the reaction Ni(Me-amd)2* → Ni(Me-amd)* + Me-amd* on Al-terminated Ni2Al3(10-11), Me-amd: N,N'-dimethylacetamidinate
functional: RPBE//rev-vdW-DF2
remark: no saddle, as the path falls straight to the products
energy of the proposed path's top above the adsorbed reactant: 0.07 eV
energy of the proposed path's top relative to the gas-phase reactant: -3.13 eV

Zr–N bond cleavage in ZrF3-NH2 (a cluster model of an oxidized zirconium nitride surface) by HF in aqueous solution, microsolvated by 3 extra waters, 1 mol/L etchant, metal binds the entering ligand first
functional: r²SCAN-D4/SMD//B3LYP-D4
remark: this method missed its lab check; the metal has fewer neighbors than in many solids, so may react far more easily than its film; the metal may hold too few waters; ωB97M-V's barriers on metals are below measured ones
Gibbs energy barrier at 25 °C (largest rise from the reactants or any minimum reached first): 39.9 kJ/mol
log10 of the Eyring rate per bond in s⁻¹ (25 °C, 1 mol/L of etchant): 5.8

ordered Hf0.5Zr0.5O2 (space group Pc), complex of Y replacing Zr and an O vacancy (Y_Zr–V_O), on the O sublattice with 1 Hf and 2 Zr neighbours, average bond length 2.11 Å, total magnetization 1 μB for q = +2 and 0 μB for q = +1
functional: HISS
remark: such values missed their lab check
vertical emission energy if radiative (electron capture at charge +2): 4.15 eV

SiO2 (amorphous, OH coverage 4.1 nm⁻²), reaction O-H* + O-B(NMe2)2* → (O)2B(NMe2)* + HNMe2 (later ligand exchange; following O-H* + B(NMe2)3 → O-B(NMe2)2* + HNMe2; the grafted B is bonded to one O of the surface), in-plane supercell area of 1.45 nm²
functional: r²SCAN+rVV10
remark: one patch of a glass that a learned potential made
zero-point correction to the activation barrier: 0.03 eV
zero-point correction to the reaction energy (to the separated products): -0.03 eV

bare Pt(111), O atom (bonded to 3 Pt of the surface) of reacted N2O (split into N2 (on Pt) and O (on Pt)), coverage 0.94 per nm²
functional: r²SCAN+rVV10
remark: other products may be lower
shortest bond length O-Pt (to the surface): 2.03 Å
longest bond length O-Pt (to the surface): 2.04 Å
height above the adsorbate-free surface's top heavy atom: 1.2 Å

one Cd atom on a perfect GaSe monolayer without a substrate
functional: r²SCAN+rVV10
remark: not checked against measurements
barrier to pass through the sheet from where it lands: 2.22 eV

H2O2 adsorbed on H-terminated Si(110), with one H on each top Si atom, 0.80 intact molecules per nm²
functional: r²SCAN+rVV10
remark: not checked against measurements; at best metastable, as a reacted form is lower in r2SCAN+rVV10
adsorption energy (negative if bound): -0.23 eV

Al(N(CH3)2)2 adsorbed on Al/Ru-terminated RuAl(110)
functional: r²SCAN+rVV10//rev-vdW-DF2
remark: the same calculation in rev-vdW-DF2 missed its lab check; the slab's lower magnetic state isn't used
formation energy (against Al(s), CH4(g), NH3(g) and H2(g)): 1.32 eV